* triclinic nickel chromium sulfide (NiCr5S8) [P-1, no. 2]: r2SCAN plasma frequency 1.58 eV, rms Fermi velocity 2.67 ×10⁵ m/s, resistivity times mean free path 55.9 ×10⁻¹⁶ Ω m², lowest plasma frequency 1.13 eV, highest plasma frequency 1.89 eV, resistivity times mean free path along best axis 40.4 ×10⁻¹⁶ Ω m²
* tetragonal intermetallic YAgAu [I4mm, no. 107]: r2SCAN plasma frequency 4.70 eV, rms Fermi velocity 7.04 ×10⁵ m/s, resistivity times mean free path 16.5 ×10⁻¹⁶ Ω m², lowest plasma frequency 4.66 eV, highest plasma frequency 4.71 eV, resistivity times mean free path along best axis 15.7 ×10⁻¹⁶ Ω m²
* Eu4Ir [I41/amd]: r2SCAN plasma frequency 1.86 eV, rms Fermi velocity 2.31 ×10⁵ m/s, resistivity times mean free path 38.0 ×10⁻¹⁶ Ω m², lowest plasma frequency 1.83 eV, highest plasma frequency 1.87 eV, resistivity times mean free path along best axis 36.8 ×10⁻¹⁶ Ω m²
* orthorhombic tantalum nickel boride (TaNi2B2) [Cmc21, no. 36]: r2SCAN plasma frequency 3.47 eV, rms Fermi velocity 3.03 ×10⁵ m/s, resistivity times mean free path 13.4 ×10⁻¹⁶ Ω m², lowest plasma frequency 2.65 eV, highest plasma frequency 4.44 eV, resistivity times mean free path along best axis 8.52 ×10⁻¹⁶ Ω m²
* orthorhombic lanthanum gold nitride (La3Au2N) [Cmcm, no. 63]: r2SCAN plasma frequency 2.56 eV, rms Fermi velocity 3.30 ×10⁵ m/s, resistivity times mean free path 26.3 ×10⁻¹⁶ Ω m², lowest plasma frequency 1.48 eV, highest plasma frequency 3.00 eV, resistivity times mean free path along best axis 20.0 ×10⁻¹⁶ Ω m²
* orthorhombic intermetallic SrPtGa [Pnma, no. 62]: r2SCAN plasma frequency 3.71 eV, rms Fermi velocity 3.84 ×10⁵ m/s, resistivity times mean free path 15.3 ×10⁻¹⁶ Ω m², lowest plasma frequency 3.39 eV, highest plasma frequency 4.24 eV, resistivity times mean free path along best axis 13.2 ×10⁻¹⁶ Ω m²
* Ba3SrPd [Pmn21]: r2SCAN+rVV10 plasma frequency 1.47 eV, rms Fermi velocity 3.06 ×10⁵ m/s, resistivity times mean free path 74.1 ×10⁻¹⁶ Ω m², lowest plasma frequency 1.03 eV, highest plasma frequency 1.84 eV, resistivity times mean free path along best axis 50.4 ×10⁻¹⁶ Ω m²
* tetragonal intermetallic Sr2Ag4In3Sn [P-4m2, no. 115]: r2SCAN plasma frequency 4.84 eV, rms Fermi velocity 6.98 ×10⁵ m/s, resistivity times mean free path 15.6 ×10⁻¹⁶ Ω m², lowest plasma frequency 2.37 eV, highest plasma frequency 5.68 eV, resistivity times mean free path along best axis 11.4 ×10⁻¹⁶ Ω m²